DFT results

Q: What does r²SCAN give for Si-rich a-SiN:H (13% H) containing one added Mo atom (in the +1 charge state, mean over the most stable site of each cell) (remark: this method missed its lab check; the glass is a bond-switching model)?
A: The distance from Mo to its nearest neighbor is 1.85 Å.

Q: What does r²SCAN give for Mo_i in amorphous TiO₂ (in the +6 charge state, mean over the most stable site of each cell) (remark: this method missed its lab check; a learned potential made the glass)?
A: The distance from Mo to its nearest neighbor is 1.71 Å.

Task: estimate the r²SCAN result for Mo_i in amorphous Nb₂O₅ (in the +2 charge state, mean over the most stable site of each cell) (remark: this method missed its lab check; a learned potential made the glass).
Answer: distance from Mo to its nearest neighbor 1.97 Å

Task: estimate the r²SCAN result for Mo_i in amorphous Si₄O₅N₂ (in the +2 charge state, mean over the most stable site of each cell) (remark: this method missed its lab check; a learned potential made the glass).
Answer: distance from Mo to its nearest neighbor 2.10 Å

Q: What does r²SCAN give for Mo_i in amorphous Ta₂O₅ (in the +3 charge state, mean over the most stable site of each cell) (remark: this method missed its lab check; a learned potential made the glass)?
A: The distance from Mo to its nearest neighbor is 2.01 Å.

Task: estimate the r²SCAN result for Mo_i in amorphous Zn₂SiO₄ (in the +1 charge state, mean over the most stable site of each cell) (remark: this method missed its lab check; a learned potential made the glass; an electronic state is unsure).
Answer: distance from Mo to its nearest neighbor 2.01 Å

Task: estimate the RPBE result for Mo on Co's site at the basal ⟨a⟩ edge dislocation in Co (P63/mmc) (Burgers vector 1/3⟨11-20⟩, line along ⟨1-100⟩, glide plane (0001), one defect per 8.7 Å of line).
Answer: bulk value of the shortest Mo bond length 2.54 Å, Löwdin charge of Mo in the bulk -0.11 e and local magnetic moment of Mo in the bulk host (Hirshfeld partitioning) 0.67 Bohr magnetons

Task: estimate the r²SCAN result for Mo_i in amorphous AlN (in the +4 charge state, mean over the most stable site of each cell) (remark: this method missed its lab check; a learned potential made the glass).
Answer: distance from Mo to its nearest neighbor 1.84 Å

Q: What does r²SCAN give for a-SiOC with 9% C and no H, with a single Mo interstitial (in the 0 charge state, mean over the most stable site of each cell) (remark: this method missed its lab check; the glass is a bond-switching model)?
A: The distance from Mo to its nearest neighbor is 2.04 Å.

Task: estimate the r²SCAN result for Mo_i in amorphous In₂O₃ (in the +6 charge state, mean over the most stable site of each cell) (remark: this method missed its lab check; a learned potential made the glass).
Answer: distance from Mo to its nearest neighbor 1.77 Å

Task: estimate the r²SCAN result for Mo_i in amorphous GeSe₂ (in the +1 charge state, mean over the most stable site of each cell) (remark: this method missed its lab check; a learned potential made the glass; the guest binds to a flaw of the glass in some cells).
Answer: distance from Mo to its nearest neighbor 2.40 Å

Q: What does r²SCAN give for interstitial Mo in amorphous SiBCN containing 8% H (in the 0 charge state, mean over the most stable site of each cell) (remark: this method missed its lab check; the glass is a bond-switching model; the guest binds to a flaw of the glass in some cells)?
A: The distance from Mo to its nearest neighbor is 2.01 Å.

Task: estimate the r²SCAN result for interstitial Mo at the 90° Shockley partial in elemental silicon (No. 227) (Burgers vector 1/6⟨112⟩, line along ⟨110⟩, glide plane (111), core structure: glide set, with the double-period reconstruction, one defect per 15.4 Å of line).
Answer: dNN(Mo) at the dislocation core, q = 0 2.45 Å, q_Löwdin(Mo) at the dislocation core, defect charge q = 0 0.18 e, distance of the lowest-energy site from the dislocation core centre, charge state 0 1.8 Å and percentage excess in Voronoi volume, in the pristine core, at its preferred site in charge state 0 3.1 %